YScPd [P31m, no. 157], neutral Pd vacancy (9-fold site), 27 atoms per supercell by r²SCAN → mean outward shift of the defect site's first shell of neighbours 0.019 Å, largest shift of a host atom 0.227 Å
TaCoSi [Pnma, no. 62], neutral Ta vacancy, 24 atoms per supercell by r²SCAN → mean outward shift of the defect site's first shell of neighbours -0.044 Å, largest shift of a host atom 0.167 Å
CdHgSSe [Pmn2<sub>1</sub>, no. 31], neutral S vacancy, 32 atoms per supercell by HSE → mean outward shift of the defect site's first shell of neighbours -0.059 Å, largest shift of a host atom 1.368 Å
MoOBr<sub>4</sub> [I4, no. 79], neutral Br vacancy, 30 atoms per supercell by r2SCAN+rVV10 → mean outward shift of the defect site's first shell of neighbours 0.393 Å, largest shift of a host atom 0.430 Å
AuBiOS [Cmme], neutral Bi-on-S antisite, 32-atom cell by GGA-PBEsol → mean outward shift of the defect site's first shell of neighbours 0.294 Å, largest shift of a host atom 0.349 Å
Te<sub>3</sub>Se<sub>4</sub> [C2/m, no. 12], neutral antisite Se on the Te sublattice (site 1 of 2), 35 atoms per supercell by r2SCAN+D3(BJ) → mean outward shift of the defect site's first shell of neighbours -0.166 Å, largest shift of a host atom 0.212 Å
In<sub>6</sub>PAs<sub>5</sub> [R3, no. 146], neutral As vacancy (site 3 of 3), 48 atoms per supercell by r²SCAN → mean outward shift of the defect site's first shell of neighbours -0.159 Å, largest shift of a host atom 0.496 Å
GaAl<sub>2</sub>PSb<sub>2</sub> [P1, no. 1], neutral antisite P on the Sb sublattice (site 2 of 4), 24 atoms per supercell by r²SCAN → mean outward shift of the defect site's first shell of neighbours -0.187 Å, largest shift of a host atom 0.190 Å
WCoNi<sub>2</sub> [I-4m2, no. 119], neutral Ni vacancy (site 1 of 2), 32 atoms per supercell by r²SCAN → mean outward shift of the defect site's first shell of neighbours -0.035 Å, largest shift of a host atom 0.059 Å
K<sub>2</sub>LiBO<sub>3</sub> [C2, no. 5], neutral K vacancy (14-fold site), 28 atoms per supercell by r²SCAN → mean outward shift of the defect site's first shell of neighbours 0.018 Å, largest shift of a host atom 0.164 Å
Ga<sub>7</sub>P<sub>2</sub>AsSb<sub>4</sub> [R3m, no. 160], neutral P vacancy (site 2 of 2), 42 atoms per supercell by r²SCAN → mean outward shift of the defect site's first shell of neighbours -0.566 Å, largest shift of a host atom 2.277 Å
MgAu<sub>2</sub>ZnAl [P3m1, no. 156], neutral antisite Al on the Mg sublattice, 30 atoms per supercell by r²SCAN → mean outward shift of the defect site's first shell of neighbours -0.007 Å, largest shift of a host atom 0.081 Å
RuPt<sub>14</sub>Pd [P4/mmm, no. 123], neutral antisite Pd on the Pt sublattice (site 5 of 5), 32 atoms per supercell by r²SCAN → mean outward shift of the defect site's first shell of neighbours -0.002 Å, largest shift of a host atom 0.011 Å
Y2TaPd9 [P4/mmm], neutral Ta-on-Pd antisite (site 4 of 4), 24-atom cell by r²SCAN → mean outward shift of the defect site's first shell of neighbours 0.023 Å, largest shift of a host atom 0.100 Å
Pd<sub>5</sub>CuSn<sub>2</sub> [Pbam, no. 55], neutral antisite Sn on the Pd sublattice (site 2 of 3), 32 atoms per supercell by r²SCAN → mean outward shift of the defect site's first shell of neighbours 0.037 Å, largest shift of a host atom 0.293 Å
Cd<sub>6</sub>SSe<sub>2</sub>Te<sub>3</sub> [P-4m2, no. 115], neutral Cd vacancy (site 1 of 3), 24 atoms per supercell by HSE (remark: doubtful: the cell, or its vacuum, may be too small for this result) → mean outward shift of the defect site's first shell of neighbours -0.400 Å, largest shift of a host atom 1.227 Å
HfNb<sub>2</sub>TiO<sub>8</sub> [Pm, no. 6], neutral O vacancy (site 1 of 8), 24 atoms per supercell by r²SCAN → mean outward shift of the defect site's first shell of neighbours -0.063 Å, largest shift of a host atom 0.237 Å
Mg2Zn4SeTe5 [P3m1], neutral Zn-on-Te antisite (site 5 of 5), 36-atom cell by r²SCAN → mean outward shift of the defect site's first shell of neighbours -0.060 Å, largest shift of a host atom 0.073 Å
SnSSe [P6<sub>3</sub>mc, no. 186], neutral antisite Sn on the Se sublattice, 24 atoms per supercell by r2SCAN+D3(BJ) → mean outward shift of the defect site's first shell of neighbours 0.062 Å, largest shift of a host atom 0.345 Å
Ba2Zn3In4Sn [P-4m2], neutral In vacancy (site 1 of 3), 30-atom cell by r²SCAN → mean outward shift of the defect site's first shell of neighbours 0.026 Å, largest shift of a host atom 0.179 Å
Mg<sub>6</sub>VFeO<sub>8</sub> [P4/mmm, no. 123], neutral O vacancy (next to 1 Fe, 4 Mg and 1 V), 32 atoms per supercell by r²SCAN → mean outward shift of the defect site's first shell of neighbours -0.046 Å, largest shift of a host atom 0.214 Å
BeHg3Te4 [P-43m], neutral Hg vacancy, 32-atom cell by r²SCAN → mean outward shift of the defect site's first shell of neighbours -0.252 Å, largest shift of a host atom 0.274 Å
HfZrV4 [F-43m], neutral Zr vacancy, 24-atom cell by r²SCAN → mean outward shift of the defect site's first shell of neighbours 0.111 Å, largest shift of a host atom 0.191 Å
HfPt2O6 [P-31m], neutral Pt vacancy, 27-atom cell by r²SCAN → mean outward shift of the defect site's first shell of neighbours 0.148 Å, largest shift of a host atom 0.157 Å